First-principles data

iron phosphate (space group I41/amd) | r2SCAN+U | calculated smallest direct band-gap energy E_g,dir 2.64 eV
Mn2NiO6Te (space group R3) | r2SCAN+U | calculated smallest direct band-gap energy E_g,dir 1.81 eV
B2 cesium auride | r2SCANh | calculated smallest direct band-gap energy E_g,dir 2.22 eV | calculated SOC-corrected band gap 1.58 eV | mass density 6.94 g/cm3 | energy relative to the most stable decomposition products -34 meV atom⁻¹ [measured: optical gap 2.6 eV (CsCl type, 298 K), density 7.065 g/cm³ (CsCl type)]
Ge2O6Ru (space group P-31m) | HSE06 | calculated smallest direct band-gap energy E_g,dir 1.55 eV
Sc2Be3C3 (space group P63/mmc) | HSE06 | calculated smallest direct band-gap energy E_g,dir 2.11 eV
B4Lu2O9 (space group C2) | HSE06 | calculated smallest direct band-gap energy E_g,dir 6.52 eV
AlC2LiN4 (space group Pbcn) | HSE06 | calculated smallest direct band-gap energy E_g,dir 4.84 eV
Zn3Ge3N4 (space group I212121) | r²SCAN | calculated smallest direct band-gap energy E_g,dir 0.55 eV
CrVBO5 (space group C2/c) | HSE06 | calculated smallest direct band-gap energy E_g,dir 2.55 eV
Hg2Ru2O7 (space group Fd-3m) | r2SCAN+rVV10 | calculated smallest direct band-gap energy E_g,dir 0.07 eV
zircon-type yttrium orthovanadate | HSE06 | calculated smallest direct band-gap energy E_g,dir 4.49 eV [measured: band gap 3.8 eV]
NiO3SrZn (space group P21/m) | r2SCAN+U | calculated smallest direct band-gap energy E_g,dir 2.29 eV